Computed values

bare Ag(111) substrate, ordered monolayer of the phosphonic acid C12H27O3P (R-PO(OH)2 → RPO3H* + ½ H2, R = dodecyl) | r2SCAN+rVV10 on rev-vdW-DF2 geometries (remark: not checked against measurements; a small difference, which magnifies errors) | grafting energy per additional molecule between grafting densities of 3.47 and 3.97 nm⁻² (negative = favourable): -2.9 eV | grafting energy per additional molecule between grafting densities of 3.97 and 4.63 nm⁻² (negative = favourable): -1.9 eV
H-terminated diamond(111), with one H on each top C atom, ordered monolayer of the alkyne C20H38 (C-H* + R-C≡CH → C-CH=CHR*, R = octadecyl) | optB88-vdW on rev-vdW-DF2 geometries (remark: not checked against measurements; a small difference, which magnifies errors) | grafting energy per additional molecule between grafting densities of 3.65 and 4.56 nm⁻² (negative = favourable): -3.5 eV | grafting energy per additional molecule between grafting densities of 4.56 and 5.21 nm⁻² (negative = favourable): -3.6 eV
α-Al2O3 (surface orientation (1-102), no adsorbates), ordered monolayer of the phosphonic acid C12H27O3P (R-PO(OH)2 → RPO3H* + H*, R = dodecyl, H* on a surface anion) | r2SCAN+rVV10 on rev-vdW-DF2 geometries (remark: not checked against measurements; a small difference, which magnifies errors; at one density or more, protons moved, so the layer isn't quite the equation's product) | grafting energy per additional molecule between grafting densities of 2.74 and 4.11 nm⁻² (negative = favourable): -5.6 eV
bare Re(0001) substrate, ordered monolayer of the phosphonic acid C12H27O3P (R-PO(OH)2 → RPO3H* + ½ H2, R = dodecyl) | rev-vdW-DF2 (remark: not checked against measurements; a small difference, which magnifies errors) | grafting energy per additional molecule between grafting densities of 3.81 and 4.36 nm⁻² (negative = favourable): -3.8 eV | grafting energy per additional molecule between grafting densities of 4.36 and 5.08 nm⁻² (negative = favourable): -3.0 eV
uncoated MgO(100) substrate, ordered monolayer of the phosphonic acid C10H6F17O3P (R-PO(OH)2 → RPO3H* + H*, R = 1H,1H,2H,2H-perfluorodecyl, H* on a surface anion) | r2SCAN+rVV10 on rev-vdW-DF2 geometries (remark: not checked against measurements; a small difference, which magnifies errors; at one density or more, protons moved, so the layer isn't quite the equation's product; at one density or more, the molecules pull a cation off the surface, and may etch it) | grafting energy per additional molecule between grafting densities of 3.25 and 3.79 nm⁻² (negative = favourable): -5.4 eV
bare W(110), ordered monolayer of the thiol C11H25NS (R-SH → RS* + ½ H2, R = 11-aminoundecyl) | optB88-vdW on rev-vdW-DF2 geometries (remark: not checked against measurements; a small difference, which magnifies errors) | grafting energy per additional molecule between grafting densities of 3.54 and 4.04 nm⁻² (negative = favourable): -3.4 eV | grafting energy per additional molecule between grafting densities of 4.04 and 4.72 nm⁻² (negative = favourable): -3.4 eV
pristine (10-10) surface of wurtzite ZnO, ordered monolayer of the amine C6H7N (R-NH2 → RNH2*, R = phenyl) | rev-vdW-DF2 (remark: not checked against measurements; a small difference, which magnifies errors) | grafting energy per additional molecule between grafting densities of 2.39 and 2.98 nm⁻² (negative = favourable): -1.5 eV | grafting energy per additional molecule between grafting densities of 2.98 and 3.98 nm⁻² (negative = favourable): -1.3 eV
uncoated GaN(10-10) substrate, ordered monolayer of the phosphonic acid C4H11O3P (R-PO(OH)2 → RPO3H* + H*, R = butyl, H* on a surface anion) | BEEF-vdW on rev-vdW-DF2 geometries (remark: not checked against measurements; a small difference, which magnifies errors; at one density or more, protons moved, so the layer isn't quite the equation's product) | grafting energy per additional molecule between grafting densities of 2.43 and 3.04 nm⁻² (negative = favourable): -5.4 eV | grafting energy per additional molecule between grafting densities of 3.04 and 4.06 nm⁻² (negative = favourable): -1.6 eV
uncoated RuO2(110) substrate, ordered monolayer of the carboxylic acid C19H38O2 (R-COOH → RCOO* + H*, R = octadecyl, H* on a surface anion) | BEEF-vdW on rev-vdW-DF2 geometries (remark: not checked against measurements; r2SCAN+rVV10's magnetism here may be an artefact; a small difference, which magnifies errors; at one density or more, without spin, though the layer may be magnetic) | grafting energy per additional molecule between grafting densities of 2.55 and 3.40 nm⁻² (negative = favourable): -2.3 eV
bare Ta(110) substrate, ordered monolayer of the carboxylic acid C3H6O2 (R-COOH → RCOO* + ½ H2, R = ethyl) | optB88-vdW on rev-vdW-DF2 geometries (remark: not checked against measurements; a small difference, which magnifies errors; at one density or more, a carboxylate has bent over, and binds through its carbon too) | grafting energy per additional molecule between grafting densities of 3.72 and 4.35 nm⁻² (negative = favourable): -2.4 eV | grafting energy per additional molecule between grafting densities of 4.35 and 5.21 nm⁻² (negative = favourable): -2.8 eV
clean monoclinic ZrO2(001), ordered monolayer of the carboxylic acid C13H26O2 (R-COOH → RCOO* + H*, R = dodecyl, H* on a surface anion) | optB88-vdW on rev-vdW-DF2 geometries (remark: not checked against measurements; the surface may rebuild to a lower form; a small difference, which magnifies errors; at one density or more, includes a rearrangement of the surface) | grafting energy per additional molecule between grafting densities of 2.48 and 3.73 nm⁻² (negative = favourable): -3.7 eV
bare tetragonal SrTiO3(001), TiO2-ended, ordered monolayer of the amine C18H39N (R-NH2 → RNH2*, R = octadecyl) | r2SCAN+rVV10 on rev-vdW-DF2 geometries (remark: not checked against measurements; a small difference, which magnifies errors) | grafting energy per additional molecule between grafting densities of 3.30 and 4.95 nm⁻² (negative = favourable): -2.4 eV
bare β-Ga2O3(010), ordered monolayer of the alcohol C8H18O (R-OH → RO* + H*, R = octyl, H* on a surface anion) | r2SCAN+rVV10 on rev-vdW-DF2 geometries (remark: not checked against measurements; the uncoated surface has a lower, rebuilt form; a small difference, which magnifies errors; at one density or more, includes a rearrangement of the surface) | grafting energy per additional molecule between grafting densities of 1.46 and 2.91 nm⁻² (negative = favourable): -2.1 eV | grafting energy per additional molecule between grafting densities of 2.91 and 4.37 nm⁻² (negative = favourable): -2.3 eV
bare (101)-oriented anatase TiO2 substrate, ordered monolayer of the phosphonic acid C12H24F3O3P (R-PO(OH)2 → RPO3H* + H*, R = 12,12,12-trifluorododecyl, H* on a surface anion) | BEEF-vdW on rev-vdW-DF2 geometries (remark: not checked against measurements; a small difference, which magnifies errors; at one density or more, protons moved, so the layer isn't quite the equation's product) | grafting energy per additional molecule between grafting densities of 3.45 and 3.88 nm⁻² (negative = favourable): -1.9 eV
uncoated TiC(100) substrate, ordered monolayer of the phosphonic acid C4H11O3P (R-PO(OH)2 → RPO3H* + ½ H2, R = butyl) | r2SCAN+rVV10 on rev-vdW-DF2 geometries (remark: not checked against measurements; a small difference, which magnifies errors) | grafting energy per additional molecule between grafting densities of 3.06 and 3.57 nm⁻² (negative = favourable): -2.3 eV | grafting energy per additional molecule between grafting densities of 3.57 and 4.29 nm⁻² (negative = favourable): -2.1 eV